compound; case; method; remark; mean energy of reaction for building up this coverage from zero [eV]
surface-hydroxylated m-HfO2(001) having 7.6 bridging hydroxyls (OH) per nm² and then taking up 0.9 HCl/nm²; reaction HCl(g) → HCl(surface, split or whole), cell area 1.05 nm²; HSE06//r2SCAN+rVV10; not checked against measurements; -1.34